DFT results

Within r²SCAN, Sr₅InGa₂ (I4/mcm) is found to have a bare plasma frequency ωpl of 1.74 eV, an RMS Fermi velocity of 2.61 ×10⁵ m/s, a ρ0 × λ of 45.9 ×10⁻¹⁶ Ω m², a lowest Drude plasma frequency of 1.40 eV, a maximum plasma frequency of 1.89 eV and a product of bulk resistivity and mean free path (ρ0λ) along the optimal axis of 40.6 ×10⁻¹⁶ Ω m².

MgPdInSn (P3m1) was studied in r²SCAN, where its bare plasma frequency ωpl equals 5.62 eV, its RMS Fermi velocity equals 9.17 ×10⁵ m/s, its ρ0 × λ equals 14.6 ×10⁻¹⁶ Ω m², its lowest Drude plasma frequency equals 4.95 eV, its maximum plasma frequency equals 5.93 eV and its product of bulk resistivity and mean free path (ρ0λ) along the optimal axis equals 13.3 ×10⁻¹⁶ Ω m².

Sr₃Au₃Zn₂ (Cmcm) was studied in r²SCAN, where its bare plasma frequency ωpl equals 3.23 eV, its RMS Fermi velocity equals 4.17 ×10⁵ m/s, its ρ0 × λ equals 21.9 ×10⁻¹⁶ Ω m², its lowest Drude plasma frequency equals 2.49 eV, its maximum plasma frequency equals 3.74 eV and its product of bulk resistivity and mean free path (ρ0λ) along the optimal axis equals 16.9 ×10⁻¹⁶ Ω m².

Sr5Mg24 (I-43m) was studied in r²SCAN, where its bare plasma frequency ωpl equals 3.14 eV, its RMS Fermi velocity equals 4.04 ×10⁵ m/s and its ρ0 × λ equals 21.8 ×10⁻¹⁶ Ω m².

ZrW₂Mn₉ (R3̄m) was studied in r²SCAN, where its bare plasma frequency ωpl equals 1.49 eV, its RMS Fermi velocity equals 1.10 ×10⁵ m/s, its ρ0 × λ equals 26.9 ×10⁻¹⁶ Ω m², its lowest Drude plasma frequency equals 0.96 eV, its maximum plasma frequency equals 1.69 eV and its product of bulk resistivity and mean free path (ρ0λ) along the optimal axis equals 21.4 ×10⁻¹⁶ Ω m².

Within r²SCAN, CaCo₄In₆ (I4̄2m) is found to have a bare plasma frequency ωpl of 0.32 eV, an RMS Fermi velocity of 1.00 ×10⁵ m/s, a ρ0 × λ of 528 ×10⁻¹⁶ Ω m², a lowest Drude plasma frequency of 0.30 eV, a maximum plasma frequency of 0.33 eV and a product of bulk resistivity and mean free path (ρ0λ) along the optimal axis of 507 ×10⁻¹⁶ Ω m².

Ta₄NbMn (P4/mmm) was studied in r²SCAN, where its bare plasma frequency ωpl equals 6.30 eV, its RMS Fermi velocity equals 5.63 ×10⁵ m/s, its ρ0 × λ equals 7.30 ×10⁻¹⁶ Ω m², its lowest Drude plasma frequency equals 3.89 eV, its maximum plasma frequency equals 7.21 eV and its product of bulk resistivity and mean free path (ρ0λ) along the optimal axis equals 5.56 ×10⁻¹⁶ Ω m².

Within r²SCAN, Y₂FeRh₄B₄ (Fmmm) is found to have a bare plasma frequency ωpl of 2.88 eV, an RMS Fermi velocity of 4.83 ×10⁵ m/s, a ρ0 × λ of 29.4 ×10⁻¹⁶ Ω m², a lowest Drude plasma frequency of 2.83 eV, a maximum plasma frequency of 2.96 eV and a product of bulk resistivity and mean free path (ρ0λ) along the optimal axis of 28.9 ×10⁻¹⁶ Ω m².

Within r²SCAN, Zn₂Ga₁₀Sn (Fmmm) is found to have a bare plasma frequency ωpl of 7.68 eV, an RMS Fermi velocity of 10.7 ×10⁵ m/s, a ρ0 × λ of 9.49 ×10⁻¹⁶ Ω m², a lowest Drude plasma frequency of 7.02 eV, a maximum plasma frequency of 8.33 eV and a product of bulk resistivity and mean free path (ρ0λ) along the optimal axis of 8.35 ×10⁻¹⁶ Ω m².

Sr2InSi2 (P4/mbm) was studied in r²SCAN, where its bare plasma frequency ωpl equals 3.39 eV, its RMS Fermi velocity equals 5.73 ×10⁵ m/s, its ρ0 × λ equals 26.6 ×10⁻¹⁶ Ω m², its lowest Drude plasma frequency equals 2.58 eV, its maximum plasma frequency equals 3.72 eV and its product of bulk resistivity and mean free path (ρ0λ) along the optimal axis equals 25.1 ×10⁻¹⁶ Ω m².

SrAu6In4 (P-6) was studied in r²SCAN, where its bare plasma frequency ωpl equals 4.99 eV, its RMS Fermi velocity equals 7.38 ×10⁵ m/s, its ρ0 × λ equals 15.9 ×10⁻¹⁶ Ω m², its lowest Drude plasma frequency equals 4.63 eV, its maximum plasma frequency equals 5.65 eV and its product of bulk resistivity and mean free path (ρ0λ) along the optimal axis equals 12.9 ×10⁻¹⁶ Ω m².

Ba₂Zn₂Ga₃ (C2/m) was studied in r²SCAN, where its bare plasma frequency ωpl equals 3.30 eV, its RMS Fermi velocity equals 4.34 ×10⁵ m/s, its ρ0 × λ equals 22.8 ×10⁻¹⁶ Ω m², its lowest Drude plasma frequency equals 1.67 eV, its maximum plasma frequency equals 4.40 eV and its product of bulk resistivity and mean free path (ρ0λ) along the optimal axis equals 15.7 ×10⁻¹⁶ Ω m².

MnNbVSe₄ (Cm) was studied in r²SCAN, where its bare plasma frequency ωpl equals 0.40 eV, its RMS Fermi velocity equals 0.99 ×10⁵ m/s, its ρ0 × λ equals 354 ×10⁻¹⁶ Ω m², its lowest Drude plasma frequency equals 0.36 eV, its maximum plasma frequency equals 0.43 eV and its product of bulk resistivity and mean free path (ρ0λ) along the optimal axis equals 315 ×10⁻¹⁶ Ω m².

Within r2SCAN+U, Ba₂V₂O₅ (P4/mmm) is found to have a bare plasma frequency ωpl of 0.80 eV, an RMS Fermi velocity of 1.09 ×10⁵ m/s, a ρ0 × λ of 99.6 ×10⁻¹⁶ Ω m², a lowest Drude plasma frequency of 0.53 eV, a maximum plasma frequency of 0.91 eV and a product of bulk resistivity and mean free path (ρ0λ) along the optimal axis of 78.6 ×10⁻¹⁶ Ω m².

Within r²SCAN, Mo₆Fe₇ (R3̄m) is found to have a bare plasma frequency ωpl of 2.03 eV, an RMS Fermi velocity of 1.45 ×10⁵ m/s, a ρ0 × λ of 19.2 ×10⁻¹⁶ Ω m², a lowest Drude plasma frequency of 1.77 eV, a maximum plasma frequency of 2.15 eV and a product of bulk resistivity and mean free path (ρ0λ) along the optimal axis of 17.3 ×10⁻¹⁶ Ω m².

Within r²SCAN, K₃Na₂AlF₉ (P3̄m1) is found to have a bare plasma frequency ωpl of 0.70 eV, an RMS Fermi velocity of 1.00 ×10⁵ m/s, a ρ0 × λ of 123 ×10⁻¹⁶ Ω m², a lowest Drude plasma frequency of 0.02 eV, a maximum plasma frequency of 0.85 eV and a product of bulk resistivity and mean free path (ρ0λ) along the optimal axis of 82.0 ×10⁻¹⁶ Ω m².